{"formula": "Ag2CuBr2Cl", "sg": "Cmc21", "xc": "r2SCAN+rVV10", "hole mass (along a) [m_e]": 3.0, "hole mass (along c) [m_e]": 3.7, "hole mass (along b) [m_e]": 6.7}
{"formula": "rhombohedral Mg₂InCr₃S₈", "sg": "#166", "xc": "r2SCAN meta-GGA", "hole mass (in the ab plane) [m_e]": 1.9, "hole mass (along c) [m_e]": 1.8}
{"formula": "monoclinic Rb₂CdZn₂Se₄", "sg": "#12", "xc": "r2SCAN+rVV10", "hole mass (along b) [m_e]": 0.32, "hole mass (at 3° from c) [m_e]": 3.2, "hole mass (at 3° from the normal to the bc plane) [m_e]": 18}
{"formula": "Rb3GaBi2", "sg": "Ibam", "xc": "r2SCAN+rVV10", "hole mass (along b) [m_e]": 1.2, "hole mass (along c) [m_e]": 1.2, "hole mass (along a) [m_e]": 1.8}
{"formula": "monoclinic K₄SiO₄ (tetrapotassium orthosilicate)", "sg": "#14", "xc": "r2SCAN meta-GGA", "hole mass (along b) [m_e]": 8.0}
{"formula": "triclinic C₁₂H₁₂N₂O₃", "sg": "#2", "xc": "r2SCAN+rVV10", "hole mass (at 4° from a) [m_e]": 3.9, "hole mass (at 11° from c) [m_e]": 29}
{"formula": "triclinic Pr₂Ge₂O₇", "sg": "#1", "xc": "r2SCAN meta-GGA", "hole mass (at 17° from the normal to the ac plane) [m_e]": 7.9, "hole mass (at 18° from c) [m_e]": 13, "hole mass (at 11° from a) [m_e]": 26}
{"formula": "Cs2ZnI4", "sg": "Pnma", "xc": "r2SCAN+rVV10", "hole mass (along b) [m_e]": 0.39, "hole mass (along c) [m_e]": 5.7, "hole mass (along a) [m_e]": 6.4}
{"formula": "orthorhombic MnGa₂PoO₈", "sg": "#65", "xc": "r2SCAN meta-GGA", "hole mass (along a) [m_e]": 2.1, "hole mass (along b) [m_e]": 3.9, "hole mass (along c) [m_e]": 8.4}
{"formula": "orthorhombic BaAl₄Se₇", "sg": "#31", "xc": "r2SCAN+rVV10", "hole mass (along b) [m_e]": 1.0, "hole mass (along c) [m_e]": 1.4, "hole mass (along a) [m_e]": 9.3}
{"formula": "monoclinic ordered Cs₀.₅K₀.₅TlF₂", "sg": "#10", "xc": "r2SCAN meta-GGA", "hole mass (along b) [m_e]": 1.7, "hole mass (along [10−1]) [m_e]": 2.9, "hole mass (at 2° from [101]) [m_e]": 9.3}
{"formula": "β-gallium monosulfide", "xc": "r2SCAN+rVV10", "hole mass (in the ab plane) [m_e]": 2.5, "hole mass (along c) [m_e]": 0.21}
{"formula": "orthorhombic SiO₂ (silicon(IV) oxide)", "sg": "#36", "xc": "r2SCAN meta-GGA", "hole mass (along c) [m_e]": 5.4, "hole mass (along a) [m_e]": 7.7, "hole mass (along b) [m_e]": 17}
{"formula": "tetragonal LiFeGaF₆", "sg": "#102", "xc": "r2SCAN+U", "hole mass (along c) [m_e]": 36}
{"formula": "monoclinic K₃Co₂F₇", "sg": "#5", "xc": "r2SCAN+U", "hole mass (along b) [m_e]": 17, "hole mass (along c) [m_e]": 18}
{"formula": "monoclinic Rb₃SmSc₂Te₆", "sg": "#12", "xc": "r2SCAN+rVV10", "hole mass (along a) [m_e]": 0.33, "hole mass (along b) [m_e]": 0.35, "hole mass (normal to the ab plane) [m_e]": 2.9}